DFT results

With r²SCAN+rVV10, we obtain for amorphous Ta73La27 oxide (remark: a learned potential made the glass) a Cahill-Pohl minimum thermal conductivity at 300 K of 0.71 W/(m K), a Cahill-Pohl minimum thermal conductivity at high temperature of 0.75 W/(m K), a longitudinal speed of sound of 3.89 km/s and a transverse speed of sound of 2.09 km/s. Calculations on Ge49In19Te32 glass with r²SCAN+rVV10 (remark: a learned potential made the glass; its conductivities tend to be high) yield a Cahill-Pohl minimum thermal conductivity at 300 K of 0.39 W/(m K), a Cahill-Pohl minimum thermal conductivity at high temperature of 0.40 W/(m K), a longitudinal speed of sound of 3.17 km/s and a transverse speed of sound of 1.77 km/s. With r²SCAN+rVV10, we obtain for 41.9Al2O3–52.9SiO2–5.1Y2O3 glass (mol%) (remark: a learned potential made the glass) a Cahill-Pohl minimum thermal conductivity at 300 K of 1.2 W/(m K), a Cahill-Pohl minimum thermal conductivity at high temperature of 1.5 W/(m K), a longitudinal speed of sound of 6.74 km/s and a transverse speed of sound of 3.76 km/s. Calculations on 74.2HfO2–19.5Y2O3–6.3Ta2O5 glass (mol%) with r²SCAN+rVV10 (remark: a learned potential made the glass) yield a Cahill-Pohl minimum thermal conductivity at 300 K of 0.89 W/(m K), a Cahill-Pohl minimum thermal conductivity at high temperature of 0.99 W/(m K), a longitudinal speed of sound of 4.78 km/s and a transverse speed of sound of 2.47 km/s. Calculations on Ge32Sn11Se29Te28 glass with r²SCAN+rVV10 (remark: a learned potential made the glass; its conductivities tend to be high) yield a Cahill-Pohl minimum thermal conductivity at 300 K of 0.30 W/(m K), a Cahill-Pohl minimum thermal conductivity at high temperature of 0.31 W/(m K), a longitudinal speed of sound of 2.53 km/s and a transverse speed of sound of 1.41 km/s. Calculations on Sb24Ge8S68 glass with r²SCAN+rVV10 (remark: a learned potential made the glass; its conductivities tend to be high) yield a Cahill-Pohl minimum thermal conductivity at 300 K of 0.33 W/(m K), a Cahill-Pohl minimum thermal conductivity at high temperature of 0.34 W/(m K), a longitudinal speed of sound of 2.62 km/s and a transverse speed of sound of 1.44 km/s. Calculations on Ge37Se49Te14 glass with r²SCAN+rVV10 (remark: a learned potential made the glass; its conductivities tend to be high) yield a Cahill-Pohl minimum thermal conductivity at 300 K of 0.28 W/(m K), a Cahill-Pohl minimum thermal conductivity at high temperature of 0.29 W/(m K), a longitudinal speed of sound of 2.39 km/s and a transverse speed of sound of 1.32 km/s. Calculations on Si77N18B5 glass (2.387 g/cc) with r²SCAN+rVV10 (remark: a learned potential made the glass) yield a Cahill-Pohl minimum thermal conductivity at 300 K of 1.2 W/(m K), a Cahill-Pohl minimum thermal conductivity at high temperature of 1.5 W/(m K), a longitudinal speed of sound of 8.14 km/s and a transverse speed of sound of 4.76 km/s. With r²SCAN+rVV10, we obtain for N52Si48 glass (2.686 g/cc) (remark: a learned potential made the glass) a Cahill-Pohl minimum thermal conductivity at 300 K of 1.5 W/(m K), a Cahill-Pohl minimum thermal conductivity at high temperature of 2.1 W/(m K), a longitudinal speed of sound of 9.46 km/s and a transverse speed of sound of 5.63 km/s. With r²SCAN+rVV10, we obtain for Hf0.5La0.39Si0.11O1.182N0.415 glass (remark: a learned potential made the glass) a Cahill-Pohl minimum thermal conductivity at 300 K of 0.79 W/(m K), a Cahill-Pohl minimum thermal conductivity at high temperature of 0.85 W/(m K), a longitudinal speed of sound of 4.48 km/s and a transverse speed of sound of 2.32 km/s. Calculations on 66.7SiO2–20B2O3–13.3P2O5 glass (mol%) with r²SCAN+rVV10 (remark: a learned potential made the glass) yield a Cahill-Pohl minimum thermal conductivity at 300 K of 0.97 W/(m K), a Cahill-Pohl minimum thermal conductivity at high temperature of 1.1 W/(m K), a longitudinal speed of sound of 4.96 km/s and a transverse speed of sound of 3.05 km/s. Calculations on amorphous Sb24Ge6Se70 with r²SCAN+rVV10 (remark: a learned potential made the glass; its conductivities tend to be high) yield a Cahill-Pohl minimum thermal conductivity at 300 K of 0.26 W/(m K), a Cahill-Pohl minimum thermal conductivity at high temperature of 0.26 W/(m K), a longitudinal speed of sound of 2.19 km/s and a transverse speed of sound of 1.19 km/s. With r²SCAN+rVV10, we obtain for 44.9ZnO–28.9SnO2–19.3GeO2–7Al2O3 glass (mol%) (remark: a learned potential made the glass) a Cahill-Pohl minimum thermal conductivity at 300 K of 1.0 W/(m K), a Cahill-Pohl minimum thermal conductivity at high temperature of 1.1 W/(m K), a longitudinal speed of sound of 5.34 km/s and a transverse speed of sound of 2.74 km/s. With r²SCAN+rVV10, we obtain for 64.6TiO2–31.2HfO2–4.2Ta2O5 glass (mol%) (remark: a learned potential made the glass) a Cahill-Pohl minimum thermal conductivity at 300 K of 1.0 W/(m K), a Cahill-Pohl minimum thermal conductivity at high temperature of 1.2 W/(m K), a longitudinal speed of sound of 5.28 km/s and a transverse speed of sound of 2.77 km/s. Calculations on As37S39Se24 glass with r²SCAN+rVV10 (remark: a learned potential made the glass; its conductivities tend to be high) yield a Cahill-Pohl minimum thermal conductivity at 300 K of 0.29 W/(m K), a Cahill-Pohl minimum thermal conductivity at high temperature of 0.30 W/(m K), a longitudinal speed of sound of 2.37 km/s and a transverse speed of sound of 1.26 km/s. With r²SCAN+rVV10, we obtain for 33.3In2O3–34.7HfO2–32ZrO2 glass (mol%) (remark: a learned potential made the glass) a Cahill-Pohl minimum thermal conductivity at 300 K of 0.90 W/(m K), a Cahill-Pohl minimum thermal conductivity at high temperature of 1.0 W/(m K), a longitudinal speed of sound of 4.87 km/s and a transverse speed of sound of 2.50 km/s.